van der Waals bilayer of monolayer H-MoTe2 on polar monolayer Ga2S3 in the α-In2Se3 structure, 1×1 on 1×1 cells, the polar layer strained to fit, as the polar layer's dipole switches from away from H-MoTe2 to toward it by optB86b-vdW (remark: not checked against measurements; sensitive to the choice of valence shells) → ΔE/A 1.76 meV/Å^2